With HSE12s, we obtain for MoYO3 [Pnma] (remark: not the ground state) a magnetic moment of 0.60 μB per atom.

Calculations on Ni3Ti2Si4(110) [Cmce] (film thickness 4.7 Å) with BEEF-vdW yield a work function of 4.88 eV.

Calculations on the (110) surface of ZrNb4Mn5 [P4/mmm] (8.6 Å film) with r²SCAN yield a magnetic moment of 0.53 μB per atom.

In the lab, V (Im-3m) shows a work function of 4.11 eV (mean of literature values). Calculations on bcc V(10-11) (film thickness 10.2 Å) with PBEsol yield a work function of 4.88 eV.

Calculations on Pd2ZrSr(110) [P4/mmm] (film thickness 4.8 Å) with HSE06 yield a theoretical energy gap of 0.00 eV.

With LDA, we obtain for AuO(001) [C2/c] (film thickness 10.2 Å) (remark: doubtful: it includes the strain energy of another functional's geometry) an E_surf of 1.26 J/m^2.

With PBEsol, we obtain for MoRuNi [P21/m] a ΔH_f of -0.06 eV/atom.

Calculations on Cu3MgO4 [Cmmm] with HSE06 (remark: doubtful: it includes the strain energy of another functional's geometry) yield a ΔH_f of -1.14 eV/atom.

Calculations on a (100)-oriented film of Ni2PdZr2 (about 10 Å thick, orientation given in the ordered crystal's axes, with copper in place of the outermost nickel) with r²SCAN yield a work function of 3.58 eV.

Calculations on the point defect Zn_Ga (site 2 of 5) in Ga5In2P4As3 [Cm] (substituted fraction x = 1/10) with PBEsol yield a substitution energy E_sub of 0.71 eV.

With HISS, we obtain for a sheet of TiF a work function of 3.80 eV.

With r²SCAN, we obtain for MoTa2(001) [P4/nmm] (film thickness 9.8 Å) a mean nearest-neighbour distance of 2.784 Å, a film thickness t from the outermost nuclear positions of 7.991 Å and a minimum interatomic distance of 2.777 Å.

With LDA, we obtain for CuNi(10-10) [P63/mmc] (film thickness 6.4 Å) a DOS within ~0.2 eV of E_F of 1.073 states/eV per atom, a spin polarization P close to the Fermi level of -51.58 % and a largest atomic spin magnetic moment of 0.469 μB.

With HSE06, we obtain for La4Sr3O9 [R3] a theoretical energy gap of 4.60 eV.

Calculations on Zn2LaMg2(100) [I4/mmm] (film thickness 8.6 Å) with rMS-RPBEl yield a DOS within ~0.2 eV of E_F of 0.777 states/eV per atom.

With PET-OMAD-S (machine-learned potential), we obtain for Nb3VIr4 [I4/mmm] a bulk modulus K of 265 GPa.

With PBEsol, we obtain for RhRuSrP2 [I-4m2] a DOS within ~0.4 eV of E_F of 0.356 states/eV per atom.

With PBEsol, we obtain for GaNiFeMn(110) [F-43m] (film thickness 6.0 Å) (remark: doubtful) an E_surf of 2.27 J/m^2.

With MS0, we obtain for ZnFeTi4 [P4/mmm] a DOS within ~0.2 eV of E_F of 0.604 states/eV per atom.

With vdW-DF3-opt2, we obtain for Ca2Sr3Ba4(010) [C2/m] (film thickness 6.7 Å) a theoretical energy gap of 0.00 eV.

With HSE06, we obtain for AlGaZn2Ca(100) [Imm2] (film thickness 8.1 Å) (remark: doubtful: it includes the strain energy of another functional's geometry) an E_surf of 1.06 J/m^2.

Calculations on the neutral point defect F_i in HgAcO6I [P312] (27-atom supercell, referenced to the pure elements) with r²SCAN yield an energy of formation of -0.83 eV.

Calculations on a (100)-oriented film of Al2IrTi (≈8 Å thick, Al → Si substitution at the outermost Al sites) with r²SCAN yield a DOS within ~0.2 eV of E_F of 0.603 states/eV per atom.

Calculations on a (001)-oriented film of MnO2 (≈10 Å thick, O → S substitution at the outermost O sites) with PBEsol yield a mean nearest-neighbour distance of 1.900 Å, a thickness t measured between outermost atomic centres of 11.75 Å and a shortest interatomic distance between a substituted site and the remainder of the film of 2.202 Å.